Simulation summary

| crystal | space group | case | functional | thermoelectric power (TEP) at 600 K with doping of 1e+18 per cubic centimetre [uV/K] | thermoelectric power (TEP) at 600 K with doping of 1e+19 per cubic centimetre [uV/K] | thermoelectric power (TEP) at 600 K with doping of 1e+20 per cubic centimetre [uV/K] |
|---|---|---|---|---|---|---|
| tetragonal Ba2Sr2As2O | #139 | CB electrons | HSE06 + SOC | -440 | -248 | -93 |